Simulation summary

Within DFT-r2SCAN, CmNbO4 (P2/c) is found to have a conduction-band effective mass of 2.50 mₑ.
Pd2CrO6 (P-1) was studied in r2SCAN+rVV10, where its conduction-band effective mass equals 4.30 mₑ.
Nb2P4O15 (P-1) was studied in DFT-r2SCAN, where its conduction-band effective mass equals 7.30 mₑ.
RaCaBr4 (P2/c) was studied in r2SCAN+rVV10, where its conduction-band effective mass equals 0.35 mₑ.